Computed values

wurtzite GaN (P63mc), Fe on Ga's site next to a vacancy of N, charge +3, spin 5/2, about C3v symmetry, nucleus: Ga with 4 N at 1.93 to 2.08 Å, 4.41 Å from the atom with the most spin
functional: HSE06
remark: the isotropic part lacks core polarization
⁶⁹Ga isotropic hyperfine coupling: 9.09 MHz
⁶⁹Ga anisotropic hyperfine parameter b (A∥ = a + 2b): 2.06 MHz

monoclinic InGaZnO₄ (P2/m, No. 10), N_{O}-N_{O} complex, Ga and Zn ordered in rows, charge +3, spin 1/2, on the O site with 2 Ga and 2 Zn at a mean 1.99 Å and the O site with 1 Ga and 3 In at a mean 2.15 Å, about Cs symmetry, nucleus: Ga with 3 O at 1.80 to 1.83 Å and 1 N at 1.98 Å, 2.47 Å from the atom with the most spin
functional: DD-PBE0 on HSE06 geometries
remark: the isotropic part lacks core polarization
⁶⁹Ga isotropic hyperfine coupling: 295 MHz
⁶⁹Ga anisotropic hyperfine parameter b (A∥ = a + 2b): 26.9 MHz

GaAs, As_{Ga} defect, charge +1, spin 1/2, about Td symmetry, nucleus: Ga with 4 As at 2.45 to 2.46 Å, 4.63 Å from the atom with the most spin, mean of 12 alike
functional: PBEsol on HSE06 geometries
remark: the isotropic part lacks core polarization
⁶⁹Ga isotropic hyperfine coupling: -0.10 MHz
⁶⁹Ga anisotropic hyperfine parameter b (A∥ = a + 2b): -0.09 MHz

monoclinic Ga₂O₃, Oᵢ defect, charge +1, spin 1/2, about C1 symmetry, nucleus: Ga with 4 O at 1.79 to 2.05 Å, 2.39 Å from the atom with the most spin
functional: r2SCAN on HSE06 geometries
remark: the isotropic part lacks core polarization; in a test radical the isotropic part was over 25% off the all-electron value
⁶⁹Ga isotropic hyperfine coupling: -7.02 MHz
⁶⁹Ga anisotropic hyperfine parameter b (A∥ = a + 2b): 1.09 MHz

α-quartz SiO₂ (P3₂21, No. 154), Ga_{Si}-C_{Si} complex, charge 0, spin 1/2, about C1 symmetry, nucleus: Ga with 4 O at 1.77 to 1.95 Å, part of the defect, 3.55 Å from the atom with the most spin
functional: HSE06
remark: the isotropic part lacks core polarization
⁶⁹Ga isotropic hyperfine coupling: 0.10 MHz
⁶⁹Ga anisotropic hyperfine parameter b (A∥ = a + 2b): 0.39 MHz

GaP, V_{Ga} defect, charge 0, spin 3/2, about Td symmetry, nucleus: Ga with 4 P at 2.36 Å, 5.95 Å from the atom with the most spin, mean of 12 alike
functional: HSE06
remark: the isotropic part lacks core polarization
⁶⁹Ga isotropic hyperfine coupling: -0.81 MHz
⁶⁹Ga anisotropic hyperfine parameter b (A∥ = a + 2b): 0.06 MHz

corundum (Al₂O₃), Ga_{Al} defect, charge +1, spin 1/2, about C1 symmetry, nucleus: Ga with 5 O at 1.83 to 2.04 Å, part of the defect, 2.4 Å from the atom with the most spin
functional: r2SCAN on HSE06 geometries
remark: the isotropic part lacks core polarization; in a test radical the isotropic part was over 25% off the all-electron value
⁶⁹Ga isotropic hyperfine coupling: -50.4 MHz
⁶⁹Ga anisotropic hyperfine parameter b (A∥ = a + 2b): 1.29 MHz